DFT results

We ran PET-OMAD-S (machine-learned potential) on tetragonal strontium acetylide in I4/mmm (uniaxial [110] strain of +3%) and found that its lowest zone-center optical phonon frequency (negative if imaginary) is 138.9 cm⁻¹.